{"formula": "amorphous InGaZnO4 (a-InGaZnO4)", "case": "Ga atom (bonded to 4 O at 1.86 to 1.93 Å), defect-free, quenched sample 4", "xc": "HSE06 on r²SCAN geometries", "remark": "such values missed their lab check; a learned potential made the glass", "C_Q(⁷¹Ga) [MHz]": 15.0}